Crystal, Space group, System, Method, Theoretical lowest direct bandgap [eV], lab value
vacancy-ordered double perovskite SnCs₂Cl₆, No. 225, "under biaxial strain of +1.5% in the (001) plane, other dimensions fixed", GLLB-SC, 5.125, "unstrained SnCs2Cl6 (vacancy-ordered double perovskite, Fm-3m): band gap 3.9 eV"
NaLiMg2F6, Amm2, +2% biaxial strain in the (100) plane, HSE06@PBE, 9.182, -